Q: What does r2SCAN+rVV10 give for the etch step (*O)2SiF2 + HF(g) + H2O(g) → (*O)SiF3 + *OH + H2O(g) (HF breaking the Si-O back bond, with H2O as the proton's relay; once the site has reacted with 1 HF) on crystalline SiO₂ in the α-cristobalite form, (101) face, with 4.9 F atoms/nm² (surface area of 1.63 nm² per cell) (remark: not checked against measurements; a better way to the gas may need less)?
A: The E_des of the gaseous product is 0.51 eV.